Simulation summary

According to HSE06 at r2SCAN's lattice, Nb$_{Zr}$-N$_{O}$ in monoclinic zirconia (charge 0, at a 4-fold site of O, C1 symmetry) has a N-Nb bond distance at the defect site of 1.936 angstrom.